crystal & symmetry & system & method & remark & result \\
\hline
Al1 Os1 & Pm-3m & freestanding NW (wire axis ∥ [100], D = 0.48 nm), 4 atoms per unit cell, composition Al2Os2, T = 300 K, transport along the wire axis & PBEsol on rescaled r2SCAN geometries & not checked against measurements & ballistic conductance Gb with EF shifted by -0.2 eV 5.28 G₀; ballistic conductance Gb with EF shifted by -0.1 eV 4.94 G₀; ballistic conductance Gb with EF shifted by +0.1 eV 3.54 G₀; ballistic conductance Gb with EF shifted by +0.2 eV 2.65 G₀ \\
Al3 Cu2 & P-3m1 & freestanding NW (wire axis ∥ [2-1-10], D = 0.56 nm), 7 atoms per unit cell, composition Al4Cu3, T = 300 K, transport along the wire axis & DFT-r2SCAN & not checked against measurements; very sensitive to the Fermi level & ballistic conductance Gb with EF shifted by -0.2 eV 2.00 G₀; ballistic conductance Gb with EF shifted by -0.1 eV 2.14 G₀; ballistic conductance Gb with EF shifted by +0.1 eV 1.15 G₀; ballistic conductance Gb with EF shifted by +0.2 eV 1.86 G₀ \\
TiSi2 & Fddd & free-standing 1.57 nm diameter [100] nanowire, with a the shortest axis and c the longest, 66 atoms per repeat, as Ti22Si44, 300 K, current along the wire & PBEsol on rescaled r2SCAN geometries & not checked against measurements; partly reconstructed from the ideal cut & conductance in the ballistic limit 10.6 G₀; ballistic conductance per unit cross-sectional area 0.427 ×10¹⁵ S/m²; ballistic conductance per unit area relative to bulk 0.635; conductivity ratio σ/σ_bulk assuming equal, constant relaxation times 0.297 \\
Al3 Ni2 & P-3m1 & freestanding NW (wire axis ∥ [2-1-10], D = 1.08 nm), 27 atoms per unit cell, composition Al16Ni11, T = 300 K, transport along the wire axis & RPBE on rescaled r2SCAN geometries & not checked against measurements & conductance in the ballistic limit 6.18 G₀; ballistic conductance per unit cross-sectional area 0.509 ×10¹⁵ S/m²; ballistic conductance per unit area relative to bulk 0.883; conductivity ratio σ/σ_bulk assuming equal, constant relaxation times 0.493 \\
Mo3Al & Pm-3n & free-standing 0.74 nm diameter [111] nanowire, 24 atoms per repeat, as Al6Mo18, 300 K, current along the wire & DFT-r2SCAN & not checked against measurements; magnetic here, unlike the bulk, perhaps spuriously; functionals differ widely on its moments; another spin state competes; another spin state is nearly tied, and may conduct very differently & ballistic conductance Gb with EF shifted by -0.2 eV 2.76 G₀; ballistic conductance Gb with EF shifted by -0.1 eV 3.22 G₀; ballistic conductance Gb with EF shifted by +0.1 eV 3.63 G₀; ballistic conductance Gb with EF shifted by +0.2 eV 3.29 G₀ \\
Si1 Ti1 & Pnma & freestanding NW (wire axis ∥ [010], D = 1.02 nm), 20 atoms per unit cell, composition Ti10Si10, T = 300 K, transport along the wire axis & PBEsol on rescaled r2SCAN geometries & not checked against measurements & ballistic conductance Gb with EF shifted by -0.2 eV 4.63 G₀; ballistic conductance Gb with EF shifted by -0.1 eV 4.50 G₀; ballistic conductance Gb with EF shifted by +0.1 eV 3.63 G₀; ballistic conductance Gb with EF shifted by +0.2 eV 3.98 G₀ \\
Ti & P6_3/mmc & freestanding NW (wire axis ∥ [2-1-10], D = 1.16 nm), temperature 300 K, axial current flow, 18 atoms in the 1D unit cell & DFT-r2SCAN & not checked against measurements; partly reconstructed from the ideal cut; a lower magnetic state may have been missed; magnetic here, unlike the bulk, perhaps spuriously & ballistic conductance Gb with EF shifted by -0.2 eV 9.35 G₀; ballistic conductance Gb with EF shifted by -0.1 eV 9.74 G₀; ballistic conductance Gb with EF shifted by +0.1 eV 8.00 G₀; ballistic conductance Gb with EF shifted by +0.2 eV 8.70 G₀ \\
Nb & Im-3m & free-standing 2.05 nm diameter [100] nanowire, 60 atoms per repeat, 300 K, current along the wire & DFT-r2SCAN & not checked against measurements; the k-mesh may miscount a channel & conductance in the ballistic limit 50.6 G₀; ballistic conductance per unit cross-sectional area 1.19 ×10¹⁵ S/m²; ballistic conductance per unit area relative to bulk 0.622; conductivity ratio σ/σ_bulk assuming equal, constant relaxation times 0.469 \\
ScAl & Pm-3m & free-standing 0.47 nm diameter [100] nanowire, 3 atoms per repeat, as Al2Sc, 300 K, current along the wire & PBEsol on rescaled r2SCAN geometries & not checked against measurements; the relaxation wasn't fully converged & ballistic conductance Gb with EF shifted by -0.2 eV 2.20 G₀; ballistic conductance Gb with EF shifted by -0.1 eV 2.90 G₀; ballistic conductance Gb with EF shifted by +0.1 eV 2.58 G₀; ballistic conductance Gb with EF shifted by +0.2 eV 3.28 G₀ \\
Mo2 N1 & I4_1/amd & freestanding NW (wire axis ∥ [110], D = 0.48 nm), 9 atoms per unit cell, composition Mo6N3, T = 300 K, transport along the wire axis & PBEsol on rescaled r2SCAN geometries & not checked against measurements; partly reconstructed from the ideal cut; functionals differ widely on its moments & ballistic conductance Gb with EF shifted by -0.2 eV 1.76 G₀; ballistic conductance Gb with EF shifted by -0.1 eV 1.37 G₀; ballistic conductance Gb with EF shifted by +0.1 eV 0.820 G₀; ballistic conductance Gb with EF shifted by +0.2 eV 0.123 G₀ \\
Si2 Ta1 & P6_222 & freestanding NW (wire axis ∥ [10-10], D = 0.97 nm), 42 atoms per unit cell, composition Ta14Si28, T = 300 K, transport along the wire axis & PBEsol + non-self-consistent spin-orbit coupling on rescaled r2SCAN geometries & not checked against measurements; partly reconstructed from the ideal cut & conductance in the ballistic limit 2.55 G₀; ballistic conductance per unit cross-sectional area 0.271 ×10¹⁵ S/m²; ballistic conductance per unit area relative to bulk 0.756; conductivity ratio σ/σ_bulk assuming equal, constant relaxation times 0.441 \\
Al3Ir & P63/mmc & free-standing 1.35 nm diameter [2-1-10] nanowire, 40 atoms per repeat, as Al30Ir10, 300 K, current along the wire & PBEsol + non-self-consistent spin-orbit coupling on rescaled r2SCAN geometries & not checked against measurements & conductance in the ballistic limit 7.56 G₀; ballistic conductance per unit cross-sectional area 0.409 ×10¹⁵ S/m²; ballistic conductance per unit area relative to bulk 1.53; conductivity ratio σ/σ_bulk assuming equal, constant relaxation times 1.08 \\